At the r2SCAN ΔSCF on r2SCAN+rVV10 geometries level, a surface Ni atom (bonded to 5 Si, and to W of the adsorbate; 0.1 Å below the adsorbate-free surface's top heavy atom) beside reacted WCl6 (split into Cl4W (on Ni and Si) and 2 × Cl (on Si)) on clean (010) face of orthorhombic NiSi (Pnma, shortest axis b) (coverage 0.89 per nm²) (remark: its lab check passed, but had no case like this; the thin slab distorts; the surface is metastable, as it has a lower form; other products may be lower) shows a XPS chemical shift of Ni 2p3/2 from the substrate component of -0.51 eV, a ΔBE_initial(Ni 2p3/2) vs. substrate peak of -0.38 eV and a final-state component of the Ni 2p3/2 CLS (referenced to the substrate line) of -0.13 eV.